Simulation summary

When tetragonal Er2BiN2 [I4/mmm, no. 139] is calculated with PBEsol, the average volume per atom is 18.5 Å³ per atom.

When tetragonal ordered W0.625Mo0.375 [P-4m2, no. 115] is calculated with PET-MAD-S 1.6 (machine-learned potential), the lowest zone-centre optic mode frequency (negative when imaginary) is 88.79 cm-1.